[r²SCAN] Ge impurity at the bcc Mo Σ7 (321)[-111] symmetric tilt GB, substituting on the most compressed Mo site, one solute atom per 0.93 nm² (remark: this method missed its lab check): segregation energy ΔE_seg from a bulk Mo substitutional site (negative if bound) = -0.94 eV